DFT results

compound; space group; case; method; remark; EA [eV]
trigonal SnSSe; P3m1, trigonal; two-dimensional (2D) nanosheet, 4-layer-thick film; PBE+D3(BJ); -; 5.60
monoclinic ordered MoS0.5Se1.5; P2/m, monoclinic; two-dimensional (2D) nanosheet, layer number N = 1; PBE; doubtful; 3.61
TiPtSe3Te; Pm; sheet, 1 layer; r²SCAN+D3(BJ); doubtful; 4.88
CdGePAs; R3m; (11-20) surface, 8.2 Å film; PBE; -; 4.59
(10-10)-oriented wurtzite BP surface; -; slab thickness = 11.1 Å; PBE; -; 4.46
(11-20)-oriented trigonal Al4PAs2Sb surface; P3m1, trigonal; slab thickness = 6.1 Å; PBE; -; 4.49
monoclinic HfZr2SnSe8; C2/m, monoclinic; two-dimensional (2D) nanosheet, layer number N = 1; r²SCAN+rVV10; -; 5.59
GaTaC2; R3m; (11-20) surface, 6.9 Å film; PBE; -; 3.59